[HSE] trigonal Mg₃SeS₂ (P3̄m1, no. 164): cell volume per atom = 18.5 A^3/atom
[AMSET without the carriers' screening of phonons (r2SCAN's bands fitted to HSE06's, with spin-orbit coupling)] M'-yttrium tantalate: μp at 600 K from AMSET = 1 cm²/(V s), (S²σ)_max for hole doping (AMSET, T = 600 K) = 2.4 μW/(cm K²), S (AMSET, p = 10¹⁹ cm⁻³, T = 600 K) = 480 μV K⁻¹, figure of merit zT at 600 K and optimal hole doping, using an assumed value of κl = 0.13, AMSET hole mobility along the second-best axis at 600 K = 1 cm²/(V s), intrinsic hole–polar-phonon scattering rate at 600 K = 472.0 per ps
[r2SCANh] KBa4Bi3O (I4/mcm): total magnetic moment per atom = 0.00 μB per atom
[Boltzmann equation in r2SCAN, with Ti's mass set to 178.5] Cu2TiSe3 (C2/m), temperature: 300, mass of: Ti, mass: 178.5: share of κ_lat due to interband phonon tunnelling at room temperature (r2SCAN, Boltzmann equation, mass substitution on one element) = 5.72 %, four-phonon scattering fraction for heat-carrying modes at room temperature from the Boltzmann transport equation with r2SCAN and an altered atomic mass for one element = 7.6 %, κ-weighted median phonon MFP at room temperature with mass substitution on one element (Boltzmann transport, r2SCAN meta-GGA) = 54.4 nm, r2SCAN phonon thermal conductivity in the a direction at room temperature from Boltzmann transport theory with one element's mass artificially altered = 2.17 W m⁻¹ K⁻¹, r2SCAN lattice thermal conductivity κ_lat in the b direction at room temperature from the Boltzmann transport equation with one element's mass altered = 2.80 W m⁻¹ K⁻¹, lattice thermal conductivity along the c axis at room temperature (BTE, r2SCAN, one element's mass modified) = 1.57 W m⁻¹ K⁻¹
[r2SCAN+rVV10] monoclinic Cu₂GeTeS₂ (Cc, no. 9): shear modulus = 31 GPa, Young's modulus = 82 GPa
[r²SCAN] orthorhombic AuMg₆(111) surface (Cmcm, no. 63): γ_surf = 0.83 J m-2
[HSE] tetragonal Zn₄CdSe₄S (I4̄, no. 82): calculated minimum direct energy gap = 2.32 eV
[r²SCAN] defect chalcopyrite manganese thiogallate: shear modulus = 24 GPa, Young's modulus = 62 GPa
[G0W0@r2SCAN, before the exciton] ilmenite-type TlSbO₃ (R3̄, no. 148): calculated G₀W₀ quasiparticle gap (excitonic effects neglected) = 4.23 eV
[r²SCAN] orthorhombic SnCoMn₂ (Imm2, no. 44): calculated density = 7.91 g/cm³, energy relative to competing phases = 142 meV atom⁻¹, atomization energy per atom = 3.64 eV atom⁻¹, N(EF) = 0.56 per eV per atom
[r²SCAN] cubic WSi (P2₁3, no. 198): current spin polarization P (majority minus minority) = 0.00 %, minimum plasma frequency over all directions = 4.11 eV, largest principal plasma frequency = 4.11 eV, ρλ = 12.6 10⁻¹⁶ Ω m², best-axis ρλ product = 12.6 10⁻¹⁶ Ω m², ρλ along the worst axis = 12.6 10⁻¹⁶ Ω m²
[r²SCAN] rhombohedral GaCdAsS (R3m, no. 160): formation energy from the elements = -0.62 eV atom⁻¹
[r²SCAN] ZrNbHgC (P-3m1), (0001) surface: γ_surf = 1.56 J m-2
[r²SCAN] monoclinic RuZnO₄ (P2/c, no. 13): calculated minimum direct energy gap = 0.17 eV
[HSE] orthorhombic CaTiO3 (Pnma), temperature: 300: c-axis lattice thermal conductivity at room temperature from the Boltzmann transport equation with HSE06 = 2.95 W m⁻¹ K⁻¹ [observed: thermal conductivity 4.7 W/(m K) (ceramic, 298 K, 2.2% porosity)]
[Boltzmann equation in r2SCAN+rVV10] MgZnTeSe (R3m): relative coherence contribution to the lattice thermal conductivity at room temperature (BTE, r2SCAN) = 0.45 %, κL,max/κL,min at room temperature (r2SCAN, BTE) = 1.34, r2SCAN BTE phonon thermal conductivity κph in the direction of poorest heat conduction at room temperature = 11.13 W m⁻¹ K⁻¹, average relative linewidth ⟨Γ/ω⟩ at room temperature from the r2SCAN phonon Boltzmann equation = 0.87 %, average lattice thermal conductivity at room temperature from the Boltzmann transport equation with r2SCAN = 13.68 W m⁻¹ K⁻¹
[r²SCAN] In11S16 (P-4m2): variation of reflectance R with polarisation at 633 nm = 0 points, average interband ε2 from 800 to 2500 nm = 1.3, mean absorption cross section per unit volume of a small sphere in water at wavelengths from 700 to 1350 nm = 1.11 μm² per μm³, mean absorption cross section per unit volume of a small sphere in water at wavelengths from 400 to 700 nm = 1.3 μm² per μm³
[HSE] trigonal Zn₂SrN₂ (P3̄m1, no. 164): lattice thermal conductivity κa at room temperature (Boltzmann transport, HSE06 hybrid functional) = 9.24 W m⁻¹ K⁻¹, lattice thermal conductivity κb at room temperature from HSE06 BTE calculations = 9.24 W m⁻¹ K⁻¹, c-axis lattice thermal conductivity at room temperature from the Boltzmann transport equation with HSE06 = 9.20 W m⁻¹ K⁻¹, thermal-conductivity-weighted median phonon mean free path at room temperature from HSE06 BTE calculations = 34.0 nm, directionally averaged lattice thermal conductivity κL of the isotopically pure crystal at room temperature from the HSE06 phonon BTE = 9.45 W m⁻¹ K⁻¹, four-phonon scattering fraction for heat-carrying phonons at room temperature (BTE, HSE06) = 6.4 %
[r²SCAN] Y3Ga3Si (Imm2): cell volume per atom = 22.1 A^3/atom
[HSE] rhombohedral Bi₆O₈S (R3̄, no. 148): calculated minimum direct energy gap = 3.18 eV
[r2SCAN+rVV10] tetragonal BiSc₂O (P4/nmm, no. 129): formation energy from the elements = -2.05 eV atom⁻¹
[r²SCAN] monoclinic CdAg₂GeTe₂Se₂(100) surface (C2, no. 5): γ_surf = 0.22 J m-2
[r²SCAN] cubic AlTi₃C₄ (Pm3̄m, no. 221): formation energy from the elements = -0.55 eV atom⁻¹
[HSE] tetragonal InHg₂CuS₄ (I4̄, no. 82): calculated minimum direct energy gap = 0.73 eV, calculated density = 6.22 g/cm³, energy relative to competing phases = 0 meV atom⁻¹
[r²SCAN] In2Ge2O7 (P21/c): shear modulus = 55 GPa, Young's modulus = 146 GPa
[r²SCAN] cubic Co₇Zr₄Ge₆ (Im3̄m, no. 229): CIELAB chroma = 3, color coordinate L* = 78, redness (a*) = -1, b* = 3, lowest plasma energy ħω_p over all polarisations = 1.29 eV, second-highest principal plasma energy divided by the highest = 0.91
[strained cells' levels (r2SCAN, without spin-orbit coupling)] ternary skutterudite Ge3Ir2S3 (R-3): hole deformation potential = 3.7 eV
[r²SCAN] orthorhombic GaFe₁₄Mn (Cmmm, no. 65): calculated density = 7.87 g/cm³, energy relative to competing phases = 37 meV atom⁻¹, atomization energy per atom = 4.46 eV atom⁻¹, N(EF) = 0.71 per eV per atom
[r²SCAN] triclinic Ti₃Sc₄O₁₂ (P1̄, no. 2): B0 = 203 GPa
[Boltzmann equation in r2SCAN+U+rVV10] trigonal MnMg₂F₆ (P3̄1m, no. 162) (remark: without scattering by spins): lowest directional κL at room temperature (r2SCAN+U, phonon BTE) = 7.31 W m⁻¹ K⁻¹, κL,max/κL,min at room temperature from the r²SCAN+U phonon BTE = 1.26, Tr(κph)/3 at room temperature from the phonon Boltzmann equation at the r2SCAN+U level = 8.60 W m⁻¹ K⁻¹, mean phonon thermal conductivity κph at room temperature and 20 nm grain size calculated using r2SCAN with Hubbard U and van der Waals corrections = 4.33 W m⁻¹ K⁻¹
[HSE06 with independent particles] elpasolite ScNaK₂F₆: Abbe number νd calculated with HSE06 bands = 96.7, ion-clamped IPA dielectric constant computed on HSE06 bands = 1.99, optical absorption coefficient at 193 nm (HSE06 bands) = 0 per μm
[r2SCAN+rVV10] Nb3Te4 (P63/m): calculated density = 7.20 g/cm³, energy relative to competing phases = -33 meV atom⁻¹, atomization energy per atom = 4.89 eV atom⁻¹, N(EF) = 0.48 per eV per atom